| crystal | space group | case | functional | remark | result |
|---|---|---|---|---|---|
| orthorhombic Ba1 N2 Si1 | Cmce, No. 64 | H interstitial defect (H_i) | r2SCAN with HSE06 band edges | - | transition level above valence band (+1/-1) 2.52 eV; transition level below conduction band (+1/-1) 1.60 eV |
| (001)-oriented triclinic Bi1 Cu1 O8 W2 surface | P-1, No. 2 | outermost layer a half-occupied layer of Bi, subsurface O | r²SCAN | - | surface energy 0.53 J/m² |
| tetragonal Ga2 Se2 Te1 | I41md, No. 109 | N substituting for Se (N_Se), at the defect's most favorable μ limit | r2SCAN+rVV10 with HSE06 band edges | further charges may be stable | formation energy with Fermi level in mid gap 1.61 eV |
| monoclinic Pt2 Si1 Sn1 Ti2 | Pm, No. 6 | vacancy on the Si sublattice (V_Si), Wyckoff position 1a (0.25, 0, 0.24) | HSE | - | transition level above valence band (+2/+1) 0.19 eV; transition level below conduction band (+2/+1) 1.24 eV; transition level above valence band (+1/0) 0.31 eV; transition level below conduction band (+1/0) 1.12 eV; transition level above valence band (0/-1) 0.63 eV; transition level below conduction band (0/-1) 0.80 eV |
| monoclinic As1 Ge2 Hg2 P3 | C2, No. 5 | antisite Ge on the Hg sublattice (Ge_Hg), at the defect's most favorable μ limit | r2SCAN with HSE06 band edges | - | formation energy with Fermi level in mid gap 0.56 eV |
| monoclinic O8 V2 W1 | Cm, No. 8 | vanadium interstitial | HSE | - | transition level above valence band (+5/+4) 1.56 eV; transition level below conduction band (+5/+4) 1.11 eV |
| tetragonal Cd2 Se1 Te1 | P-4m2, No. 115 | vacancy on the Cd sublattice (V_Cd) | r2SCAN+rVV10 with HSE06 band edges | further charges may be stable | zero phonon line (hole capture at charge -1) 0.69 eV; relaxation energy (hole capture at charge -1) 0.17 eV; mean phonon energy (hole capture at charge -1) 4 meV; lower bound on the Huang Rhys factor (hole capture at charge -1) 40.5; classical barrier to nonradiative capture (hole capture at charge -1) 0.39 eV; emission peak if radiative (hole capture at charge -1) 0.52 eV |
| Ca2NiZn | P21/m | (001) surface, ending in Ca over Zn | r²SCAN | - | surface energy 0.80 J/m² |
| calciotantite (CaTa4O11) | - | neutral vacancy on the O sublattice (V_O), Wyckoff position 4f (1/3, 2/3, 0.03), O-rich conditions | r²SCAN | - | unrelaxed formation energy 5.80 eV; change of net moment 0.0 μB |
| monoclinic Ge1 Te6 Ti1 | C2/m, No. 12 | vacancy on the Ge sublattice (V_Ge), at the defect's most favorable μ limit | r2SCAN+rVV10 with HSE06 band edges | further charges may be stable | formation energy with Fermi level in mid gap 0.90 eV |
| (100)-oriented orthorhombic Ag2 Ba1 Te2 surface | Pnma, No. 62 | outermost layer Ba, subsurface Te, from the bulk band edges | HSE | - | ionization energy 3.90 eV |
| rhombohedral O12 Tm6 U1 | R-3, No. 148 | N substituting for O (N_O), Wyckoff position 18f (0.03, 0.2, 0.89) | r2SCAN with HSE06 band edges | further charges may be stable | unpaired electrons (charge +3) 0.00; unpaired electrons (charge +2) 1; unpaired electrons (charge 0) 1; unpaired electrons (charge -1) 0.00 |